Calculated properties

crystal, space group, case, experiment, theory, remark, result
CsSbCl6, R-3, "neutral Cl vacancy, 32-atom cell", -, rSCAN, -, theoretical largest energy gap near the Fermi level 1.948 eV; theoretical energy gap between occupied and unoccupied states 0.694 eV
CdZn5Mg2Se8, "I-4m2, no. 119", widely separated impurity pair, -, r2SCAN0, -, theoretical largest energy gap near the Fermi level 3.458 eV; theoretical energy gap between occupied and unoccupied states 3.458 eV
PtFr2Cl6, "Fm-3m, no. 225", "S_Cl defect, 1 out of 24", -, HSE06 hybrid DFT, doubtful, theoretical largest energy gap near the Fermi level 1.863 eV
ordered Sn0.4Ge0.2Si0.4, "P-1, no. 2", "In_Ge defect, 1 out of 6", -, HSE06 hybrid DFT, "doubtful: the k-points may have missed a band edge, or a crossing of bands", theoretical largest energy gap near the Fermi level 0.267 eV
cubic Hf3N4, I-43d, "Rh substituting for Hf, 1 in 12", "undoped Hf3N4 (cubic (c-Hf3N4), I-43d): band gap 1.8 eV", DFT (PBEsol), -, theoretical largest energy gap near the Fermi level 0.500 eV; theoretical energy gap between occupied and unoccupied states 0.000 eV
RbFeS2O8, P-3, "neutral O vacancy (2-fold site), 36-atom cell", -, DD-PBE0, not the ground state, theoretical largest energy gap near the Fermi level 3.779 eV; theoretical energy gap between occupied and unoccupied states 3.779 eV; total magnetization of the cell 15 Bohr magnetons; maximum spin magnetic moment on a single atom 4.230 Bohr magnetons
MgHg2S3, Imm2, "In substituting for Hg, 1 in 10", -, LAK, -, theoretical largest energy gap near the Fermi level 1.238 eV; theoretical energy gap between occupied and unoccupied states 0.000 eV
ZnSc6GeN8, "P-42m, no. 111", "C_N defect (next to 1 Ge and 3 Sc), 1 out of 16", -, DD-RSH-CAM, -, theoretical largest energy gap near the Fermi level 2.153 eV; theoretical energy gap between occupied and unoccupied states 2.153 eV; total magnetization of the cell 1 Bohr magnetons; maximum spin magnetic moment on a single atom 0.504 Bohr magnetons
Ruddlesden-Popper ZrBa2O4, "I4/mmm, no. 139", "Ir_Zr defect, 1 out of 5", -, r2SCAN+D3(BJ)-ATM, -, theoretical largest energy gap near the Fermi level 2.256 eV
PdGeSe4, -, 2D sheet, -, r2SCAN meta-GGA, -, theoretical largest energy gap near the Fermi level 0.594 eV; theoretical energy gap between occupied and unoccupied states 0.594 eV
ordered Ga0.875Al0.125As, "Cmm2, no. 35", "C_As defect (site 1 of 4), 1 out of 16", -, HSE06 hybrid DFT, -, theoretical largest energy gap near the Fermi level 1.469 eV; theoretical energy gap between occupied and unoccupied states 0.000 eV
Hg2Cd2MgS5, "I-4m2, no. 119", -, -, DFT (PBEsol), -, theoretical largest energy gap near the Fermi level 0.690 eV; theoretical energy gap between occupied and unoccupied states 0.690 eV
Ba4B2N4O, "Cmce, no. 64", "Al_B defect, 1 out of 8", -, DD-RSH-CAM, -, theoretical largest energy gap near the Fermi level 4.120 eV; theoretical energy gap between occupied and unoccupied states 4.120 eV
AlNaP2S6, "Fdd2, no. 43", "Na_i× defect, 40-atom simulation cell", -, r2SCAN+D4, -, theoretical largest energy gap near the Fermi level 2.914 eV; theoretical energy gap between occupied and unoccupied states 0.000 eV
rhombohedral perovskite AlBiO3, -, "Li_Al defect, 1 out of 8", -, HSE06 hybrid DFT, -, theoretical largest energy gap near the Fermi level 2.613 eV; theoretical energy gap between occupied and unoccupied states 1.620 eV
Ruddlesden–Popper antiperovskite Li7O2Br3, -, "V_O× defect, 24-atom simulation cell", -, B1WC, -, theoretical largest energy gap near the Fermi level 3.271 eV; theoretical energy gap between occupied and unoccupied states 2.256 eV
Ga3In4P6As, "Imm2, no. 44", "S_P defect (site 6 of 6), 1 out of 12", -, HSE06 hybrid DFT, -, theoretical largest energy gap near the Fermi level 1.295 eV; theoretical energy gap between occupied and unoccupied states 0.000 eV
Al3Ga5P5As3, "Pm, no. 6", "As_Al× defect (site 2 of 3), 32-atom simulation cell", -, HSE06 hybrid DFT, -, theoretical largest energy gap near the Fermi level 0.666 eV; theoretical energy gap between occupied and unoccupied states 0.000 eV
mullite-type Fe4Bi2O9, -, "N_O defect (site 3 of 4), 1 out of 18", undoped Fe4Bi2O9 (Pbam): band gap 2.1 eV (approximate value), HSE06 hybrid DFT, not the ground state, theoretical largest energy gap near the Fermi level 1.222 eV; theoretical energy gap between occupied and unoccupied states 1.222 eV; total magnetization of the cell 37 Bohr magnetons; maximum spin magnetic moment on a single atom 4.185 Bohr magnetons
SnPbMg2Se4, "Pmm2, no. 25", "V_Se× defect (site 3 of 4), 32-atom simulation cell", -, PBEsol0, -, theoretical largest energy gap near the Fermi level 0.954 eV; theoretical energy gap between occupied and unoccupied states 0.954 eV
Cr4InCuS8, "F-43m, no. 216", "As_S defect (next to 3 Cr and 1 In), 1 out of 16", -, GAM, -, theoretical largest energy gap near the Fermi level 0.238 eV; theoretical energy gap between occupied and unoccupied states 0.000 eV
Hf2Sn2S5Se3, P3m1, "Al substituting for Sn (next to 3 S and 3 Se), 1 in 6", -, HSE06+D3(BJ), -, theoretical largest energy gap near the Fermi level 1.136 eV; theoretical energy gap between occupied and unoccupied states 0.000 eV
MnSe, "P4/nmm, no. 129", "Cl_Se defect, 1 out of 16", "undoped MnSe (NaCl type, Fm-3m): band gap 2.5 eV", HSE06 hybrid DFT, -, theoretical largest energy gap near the Fermi level 2.599 eV; theoretical energy gap between occupied and unoccupied states 0.000 eV
Al4GaAs2Sb3, "Cm, no. 8", "P_Sb defect (next to 4 Al), 1 out of 18", -, SG4, -, theoretical largest energy gap near the Fermi level 0.638 eV; theoretical energy gap between occupied and unoccupied states 0.638 eV